Computed values

According to ωB97M-V//ωB97X-D3(BJ), gaseous BH (name: boron monohydride) (remark: not checked against measurements; more diffuse functions might bind the anion more) has an AEA of 0.14 eV and a vertical photodetachment energy of the anion of 0.13 eV.
At the DFT-r2SCAN level, Bi at the Σ7 (321)[-111] symmetric tilt grain boundary in fcc Au (most stable site, one solute atom per 0.95 nm²) shows a shortest Bi-Au distance from the solute of 2.89 angstrom, a net atomic charge of the Bi solute (Bader) of 0.82 e and a volume of the Voronoi polyhedron around the Bi solute of 21.1 Å³.
According to RPBE//rev-vdW-DF2, the reaction SiI2OC(CH3)(CHC(CH3)(O))* → SiIOC(CH3)(CHC(CH3)(O))* + I* on Si-terminated IrSi(011) (axes b < a < c) (remark: not checked against measurements) has a reaction energy with each species adsorbed separately of -1.01 eV.
At the ωB97M-V/SMD//B3LYP-D4 with no outer waters level, the substitution step from [SbF4(OH)2]⁻ to [SbF5(OH)]⁻ in water (HF consumed, H2O released) (remark: not checked against measurements, and ωB97M-V/SMD's mean absolute error on binding constants is 8.1 log units) shows a logarithm of the equilibrium constant (log_10 K) at 25 °C of 4.6 and a standard Gibbs energy of reaction (ΔrG°) at 25 °C of -26.3 kJ/mol.